## AlN(10-10) slab whose top Al atoms each carry one NH2 and whose top N atoms each carry one H, reaction N-AlEt2* + NH2 → N-AlEt(CH2CH2)* + NH3 (hydrogen abstraction by a radical; following N-H* + AlEt3 → N-AlEt2* + C2H6; the grafted Al is bonded to one N and one NH2 of the surface), 0.93 nm² cell
r2SCAN+rVV10 results
TS bond length of the new N-H bond: 1.49 Å
saddle-point distance R(C···H) of the bond broken in the reaction: 1.21 Å
saddle-point imaginary-mode frequency (lower bound): 535 1/cm